Calculated properties

cubic Cu4PtLa (F-43m), neutral La vacancy defect (VLa), relative to the pure elements, supercell of 24 atoms
functional: HSE06
remark: doubtful: it includes the strain energy of another functional's geometry
formation energy: 3.60 eV

Pb2Bi2S3Po2 (P-3m1), neutral H interstitial, 36-atom cell, from the pure elements
functional: r2SCAN+rVV10
remark: doubtful: the cell's symmetry or starting geometry may have kept it from a lower structure
formation energy: 1.99 eV

hexagonal GaMnTiC (P-6m2), neutral Ti vacancy defect (VTi), relative to the pure elements, supercell of 32 atoms
functional: PET-OMat-S (machine-learned potential)
formation energy: 3.98 eV

orthorhombic SnSi5C4Ge2 (Pmm2), neutral Si vacancy defect (VSi) (site 5 of 5), relative to the pure elements, supercell of 48 atoms
functional: HSE06
remark: doubtful: it includes the strain energy of another functional's geometry
formation energy: -1.31 eV